RPBE//rev-vdW-DF2 gives CHOH(ads) on Rh(100) (remark: the same calculation in rev-vdW-DF2 missed its lab check) an energy of formation from CH4(g), H2O(g) and H2(g) of 1.64 eV.